DFT results

## C16H28CuN2O10S4 (P-1)
r2SCAN+rVV10 results
calculated lowest direct bandgap: 0.53 eV

## Ca3Pd4Ga2 (C2/m)
r²SCAN results
C_abs/V of a small sphere in water (400–700 nm): 31 μm²/μm³
C_abs/V of a small sphere in water (700–1350 nm): 5.4 μm²/μm³

## Nd2MgPtO6 (P2_1/c, No. 14)
r²SCAN results
Vzz(Mg): -0.30 ×10²¹ V/m²
Mg-site field-gradient asymmetry parameter: 0.65
Mg NQCC (absolute value): 1.44 MHz
highest pure quadrupole resonance frequency of magnesium: 0.404 MHz

## Zr3AuC2 (P6_3/mmc, No. 194)
r²SCAN results
magnetization M: 0.10 μB/atom

## Rb2K3NpS6 (C2/m, No. 12)
r2SCAN+rVV10 results
band center ε_5f − E_VBM of occupied Np states: -1.17 eV
S 3p PDOS per atom integrated over occupied states: 4.7
band center ε_3p − E_VBM of occupied S states: -1.36 eV

## GaCrF3 (P-1, No. 2)
r2SCAN+U+rVV10 results
mean atoms-in-molecules (AIM) charge on Ga: 0.85 e
mean atoms-in-molecules (AIM) charge on Cr: 1.51 e
mean atoms-in-molecules (AIM) charge on F: -0.79 e

## Mg3NiO4 (Pm-3m, No. 221)
r2SCAN+U shifted to the HSE06 gap results
long-wavelength index of refraction: 1.82
electronic contribution to the dielectric constant: 3.31
index of refraction n for 589 nm light: 1.85
Abbe no.: 39
direct absorption onset at α = 1 μm⁻¹: 5.48 eV
calculated excess of the optical onset over the energy gap: 0.40 eV

## La8AuIn2 (C2/m, No. 12)
r²SCAN results
bare conduction-electron plasma energy Ep: 2.03 eV
lowest bare plasma energy over all polarisations: 1.83 eV
lowest plasmon excitation energy: 11.36 eV
−ε′/ε″ (633 nm): 0.35
solar-weighted absorptance of an optically thick sample: 36 %
luminous transmittance of a 10 nm thick film: 21 %

## Ag4SbS5 (I4/m, No. 87)
r²SCAN results
bulk modulus B: 72 GPa

## Ca3RhO6 (R-3, No. 148)
r²SCAN results
linear pressure coefficient of Eg: 11.0 meV/GPa
calculated slope of Eg versus the natural logarithm of volume: -1.24 eV
calculated volume deformation potential of the minimum direct band gap: -0.44 eV
relative change in magnetic moment per unit volumetric strain, (dM/M)/(dV/V): 0.12
bulk modulus: 113 GPa

## Li3CeSc2Te6 (C2/m, No. 12)
r2SCAN+rVV10 results
electron effective mass along [010]: 0.58 m0
electron effective mass m* parallel to the reciprocal axis a*: 0.58 m0
electron effective mass along [001]: 0.73 m0

## Cs2RbScBr6 (Pmmn, No. 59)
r2SCAN+rVV10 shifted to the HSE06 gap results
direct absorption onset at α = 1 μm⁻¹: 4.88 eV
calculated excess of the optical onset over the energy gap: 0.16 eV
direct absorption onset at α = 10 μm⁻¹: 5.01 eV
direct absorption coefficient at 589 nm: 0.00 per μm
theoretical maximum power conversion efficiency of a 0.5 μm thick solar cell from direct absorption: 0.0 %

## La5Y2Mg (Fmm2, No. 42)
r²SCAN results
relative change in magnetic moment per unit volumetric strain, (dM/M)/(dV/V): 8.11
bulk modulus: 27.7 GPa

## CeThIr2P2 (P-3m1, No. 164)
r²SCAN results
electronic density of states at the Fermi level N(EF): 0.62 per eV per atom

## Ba2CoTaO6 (I4/mmm)
r2SCAN+U shifted to the HSE06 gap results
ordinary index no at 589 nm (E ⊥ c): 2.29
refractive index at 589 nm for light polarized along c: 2.61

## YScZn10 (Pmmm)
r²SCAN results
mean atomic volume: 16.1 Å3/atom